Simulation summary

CaNiN (#131); DFT-PBEsol; calculated band gap: 0.0 eV
Ti2Ag (#139), -1% strain applied along the [001] axis; DFT-HSE06; calculated band gap: 0.0 eV
In3Ga5P2As6 (R3m); GW (G₀W₀@r2SCAN); calculated band gap: 0.8 eV
Y2Ir2Zn (Immm); DFT-PBEsol; calculated band gap: 0.0 eV
Zn5STe4 (I-4); DFT-r2SCAN; calculated band gap: 1.8 eV
Sc2GeO5 (#36), lattice parameters set to Sc2SiO5 values; DFT-HSE06; calculated band gap: 5.4 eV
Pb3Sn2S4Se (#160), +1.6% (0001) biaxial strain; HISS; calculated band gap: 0.4 eV
K2Ca2AsP (P-4m2); TASK; calculated band gap: 2.7 eV
Hf2CN (#141); HSE12s+SOC; calculated band gap: 0.0 eV
NaMg2AlS4 (#121); DFT-HSE06; calculated band gap: 4.5 eV
GaSc2In2N5 (#12); DFT (LDA); calculated band gap: 1.4 eV
ordered Si0.5Ge0.5Cl2 (#31), +1% (100) biaxial strain; HSE06+D3; calculated band gap: 2.9 eV
calcium ferrite-type SrIn2O4; M05; calculated band gap: 4.5 eV [measured: band gap = 3.6 eV (tunnel structure)]
AuSH (P-1); r2SCAN+D3(BJ); calculated band gap: 0.7 eV
NaN3 (#140); DFT-HSE06; calculated band gap: 5.0 eV
ScC3O6H3 (#160), lattice parameters set to YC3O6H3 values; DFT (LDA); calculated band gap: 3.1 eV